Al2 Eu1 S4 [Cccm] by DFT-r2SCAN => mean atomic volume 23.1 Å3/atom
Cs2 F4 O1 Te1 [Cmcm], electrons by HSE06 + SOC => thermopower S with 1e+18 carriers/cm³ at 600 K -759 uV/K, thermopower S with 1e+19 carriers/cm³ at 600 K -560 uV/K, thermopower S with 1e+20 carriers/cm³ at 600 K -362 uV/K, thermopower S with 1e+21 carriers/cm³ at 600 K -168 uV/K
ordered In0.25Al0.75P [P-43m], at 600 K by DFT-r2SCAN => heat-carrier mean free path (median) 79 nm, median heat-carrier speed 3.3 km s⁻¹, median lifetime of heat-carrying phonons 25 ps
Ag2CdSnTe3S [Cm], holes by r2SCAN + SOC (remark: The undoped crystal's own electrons and holes change the coefficient by 10 μV/K or more up to 10¹⁸ per cm³ at 300 K, up to 10¹⁹ at 600 K and up to 10²⁰ at 900 K, and the second set's often at heavier doping and lower temperature too. Those values, of which some even have their sign reversed, hang on the gap, and on giving electrons and holes the same relaxation time. r2SCAN usually makes a gap too narrow. HSE06 gives these bands a gap of 0.57 eV) => thermopower S with 1e+18 carriers/cm³ at room temperature 369 uV/K, thermopower S with 1e+19 carriers/cm³ at room temperature 213 uV/K, thermopower S with 1e+20 carriers/cm³ at room temperature 108 uV/K, thermopower S with 1e+21 carriers/cm³ at room temperature 58 uV/K
orthorhombic SrPbO3 [Pnma] by DFT-r2SCAN => frequency of the strongest IR mode 318 1/cm, absolute infrared intensity of the most intense band 539 km/mol, sum of IR intensities 3898 km/mol, ωLO,max 594 1/cm
Ag1 Cu1 In2 Se4 [I-42m], electrons by HSE06 + SOC => thermopower S with 1e+18 carriers/cm³ at room temperature -181 uV/K, thermopower S with 1e+19 carriers/cm³ at room temperature -60 uV/K
K1 La1 O3 Pd1 [C2/m] by r2SCAN + SOC (remark: The undoped crystal's own electrons and holes change the coefficient by 10 μV/K or more up to 10¹⁹ per cm³ at 600 K and up to 10²⁰ at 900 K, and the second set's often at heavier doping and lower temperature too. Those values, of which some even have their sign reversed, hang on the gap, and on giving electrons and holes the same relaxation time. r2SCAN usually makes a gap too narrow. HSE06 gives these bands a gap of 2.19 eV) => intrinsic Seebeck coefficient along the direction of highest electrical conductivity at 600 K -501 uV/K, intrinsic Seebeck coefficient along the direction of highest electrical conductivity at 900 K -360 uV/K, Seebeck coefficient S of the undoped material at 600 K along the axis of second-highest conductivity -600 uV/K, Seebeck coefficient S of the undoped material at 900 K along the axis of second-highest conductivity -412 uV/K, intrinsic Seebeck coefficient along the least conductive principal axis at 600 K 382 uV/K, intrinsic Seebeck coefficient along the least conductive principal axis at 900 K 157 uV/K
B2 Fe1 [Pnma], at 600 K by DFT-r2SCAN => size of cubic forces relative to harmonic forces in per cent for classical thermal motion 18, percent of heat-carrying phonon scattering due to four-phonon processes 5, percentage of κ_lat carried by phonon coherences 2
Zr9Mo4O3 [P63/mmc], at 300 K by DFT-r2SCAN (remark: metallic, and in good metals electrons carry most of the heat; the lattice part leaves out scattering by electrons, so may be too high) => phonon thermal conductivity along the a axis 8.8 W/mK, phonon thermal conductivity along b 8.8 W/mK, c-axis lattice thermal conductivity 12 W/mK
Mg2 O3 Zn1 [P-3m1], holes by r2SCAN + SOC => largest ratio of power factor to scattering time at room temperature 16 ×10¹⁰ W/(m K² s), largest ratio of power factor to scattering time at 600 K 48 ×10¹⁰ W/(m K² s), largest ratio of power factor to scattering time at 900 K 73 ×10¹⁰ W/(m K² s)
Bi1 O2 [C2/c] by DFT-r2SCAN => frequency of the most intense Raman mode 149 1/cm, percentage contribution of the strongest mode to the total integrated Raman intensity 24, scattering efficiency of the strongest Raman line 1600 ×10⁻⁹ per cm per sr, sum of the scattering efficiencies of all Raman lines 6400 ×10⁻⁹ per cm per sr, ⟨ε∞⟩ 6.29
Al1 Ga1 Hf1 Zn1 [Pmmm] by PBEsol + SOC => Tc assuming an effective Coulomb repulsion μ* of 0.10 0.00 K, Tc assuming an effective Coulomb repulsion μ* of 0.16 0.00 K